Computed values

InGaZnO4 (amorphous), O atom (bonded to 1 In, 1 Ga and 1 Zn; 3.18 Å from the defect) at an O vacancy (charge 0; the missing O was bonded to 2 Ga and 1 Zn; nearest metals Ga at 1.6 Å, Zn at 1.6 Å, Ga at 1.7 Å, Zn at 3.1 Å and In at 3.3 Å) by LAK on r2SCAN geometries (remark: such values missed their lab check; a learned potential made the glass) → C_Q(¹⁷O) 5.20 MHz